Calculated properties

With HSE06, we obtain for Na3ErCl6 (space group P21/c) (remark: 4f levels left out) a computed band gap Eg of 6.83 eV.